Calculated properties

tetragonal Zr2TiGe2 in No. 127 was studied in PET-MAD-S 1.6 (machine-learned potential), where its ΔHf equals -0.86 eV/atom.
Within PET-OMat-S (machine-learned potential), tetragonal YMn2B2 in No. 139 is found to have a ΔHf of -0.37 eV/atom.
Within HSE06 hybrid DFT, tetragonal Cs2NbClI5 in No. 107 (remark: doubtful: it includes the strain energy of another functional's geometry) is found to have a ΔHf of -1.25 eV/atom.
CaYO4 in Cm was studied in MACE-MPA-0 (machine-learned potential), where its ΔHf equals -2.58 eV/atom.